| formula | space group | method | mean electron mass [m_e] |
|---|---|---|---|
| MgGa2Se4 | P-42m, no. 111 | r²SCAN+rVV10 | 0.19 |
| C20H22Cl2CuN2O2 | P-1, no. 2 | r²SCAN+rVV10 | 14.00 |
| FrCoCl3 | P63/mmc, no. 194 | r²SCAN+U+rVV10 | 34.00 |
| CsTlSeO4 | I-4, no. 82 | r²SCAN+rVV10 | 2.10 |
| ordered AgI0.8Cl0.2 | R3m, no. 160 | r²SCAN+rVV10 | 0.26 |
| C14H28CoNa2O20 | P-1, no. 2 | r²SCAN+U+rVV10 | 33.00 |
| BaSn2O3 | Cmcm, no. 63 | r2SCAN meta-GGA | 0.26 |
| C10H11NO4S | P-1, no. 2 | r²SCAN+rVV10 | 14.00 |
| CaC4O4 | I41/amd, no. 141 | r2SCAN meta-GGA | 2.50 |
| CaFeO2Br | C2/m, no. 12 | r²SCAN+U | 46.00 |
| SrPt(SO4)2 | C2/m, no. 12 | r2SCAN meta-GGA | 2.60 |
| SrMnF5 | C2/c, no. 15 | r²SCAN+U | 11.00 |
| FrSbS2 | C2/c, no. 15 | r²SCAN+rVV10 | 0.76 |
| Tl2BiPuSe4 | P2/m | r²SCAN+rVV10 | 0.33 |
| Rb3Cd2PdF9 | P-3m1, no. 164 | r2SCAN meta-GGA | 3.80 |
| Tl3Sc3PaSe8 | R-3m, no. 166 | r²SCAN+rVV10 | 2.90 |
| PbAuAsO4 | P2/c, no. 13 | r2SCAN meta-GGA | 0.77 |
| Sr3BiGaO6 | P21/c, no. 14 | r2SCAN meta-GGA | 0.99 |
| PdSb2O6 | P-31m, no. 162 | r2SCAN meta-GGA | 2.80 |
| KVH2Cl8 | P-1, no. 2 | r²SCAN+rVV10 | 5.80 |
| TTCP (Ca4O(PO4)2) | - | r2SCAN meta-GGA | 0.57 |
| Pb3Bi2Se6 | R-3m, no. 166 | r²SCAN+rVV10 | 0.23 |
| RbCdCl3 | Pnma, no. 62 | r²SCAN+rVV10 | 0.45 |
| SmBi2O4Cl | P4/mmm | r2SCAN meta-GGA | 0.30 |
| Cd2Ru2O7 | Fd-3m, no. 227 | r2SCAN meta-GGA | 1.40 |
| Rb2NaGaCl6 | P-3m1, no. 164 | r²SCAN+rVV10 | 0.69 |
| Ca3Sb2Te2S4 | R-3m | r²SCAN+rVV10 | 0.29 |
| ScWReO8 | P3m1, no. 156 | r²SCAN+rVV10 | 2.60 |
| CaCu3Sn4O12 | Im-3, no. 204 | r2SCAN meta-GGA | 8.20 |
| ErTm5N6 | C2/m | r2SCAN meta-GGA | 0.20 |
| Ba2MgB2S6 | C2/m | r2SCAN meta-GGA | 0.80 |
| CsAgSnF6 | P312, no. 149 | r2SCAN meta-GGA | 0.67 |